Computed values

[PBEsol] rhombohedral LaCaPTe (space group R3m), neutral La monovacancy (V_La), 28-atom host supercell, chemical potentials taken from the elemental phases (remark: doubtful): defect formation energy = 7.23 eV
[SevenNet-l3i5 (machine-learned potential)] HfZr2Au2NiAl3 (space group Amm2): volume = 18.0 Å³/atom
[HSE06] Rh8Co (space group I4/mmm), (001) surface, 5.6 Å film (remark: not the ground state; doubtful: the run may have ended in a false, metastable or unconverged electronic or spin state): density of states within about 0.2 eV of the Fermi level = 0.541 states/eV per atom, spin polarisation near the Fermi level = -44.27 %, largest spin moment on one atom = 2.541 μB
[r²SCAN+SOC] tetragonal Pt4MoW (space group P4/mmm) (remark: doubtful: it includes the strain energy of another functional's geometry): energy of formation = -0.30 eV/atom
[r²SCAN+SOC] CuTa2O6 (space group P-1) (remark: not the ground state): net moment = 0.11 μB/atom
[r²SCAN] ZnMn3O7 (space group R-3), Ag substituting for Zn, 1 in 4 (remark: not the ground state): lattice constant a = 7.530 Å, lattice constant c = 14.68 Å, mean distance from the doped site to its 4 nearest neighbours = 2.126 Å, change in volume per atom = 2.734 %
[PBEsol] rhombohedral B4P2AsSb (space group R3m), neutral P monovacancy (V_P) (site 2 of 2), 72-atom host supercell, chemical potentials taken from the elemental phases: defect formation energy = 5.67 eV
[DD-RSH-CAM] K2NiF4-type ZrBa2O4, Ce replacing Zr (Ce_Zr), substitution level 1/5: calculated widest gap near the Fermi level = 6.025 eV, calculated gap between filled and empty levels = 6.025 eV